Computed values

DD-PBE0 on HSE06 geometries predicts that an In substitutional on Al in α-Al2O3 (charge +1, spin 1/2, about C1 symmetry, nucleus: Al with 6 O at 1.85 to 1.97 Å, 3.23 Å from the atom with the most spin) (remark: the isotropic part lacks core polarization) has an a_iso(²⁷Al) of -7.16 MHz and a ²⁷Al anisotropic hyperfine constant b (A∥ = a + 2b) of 0.60 MHz.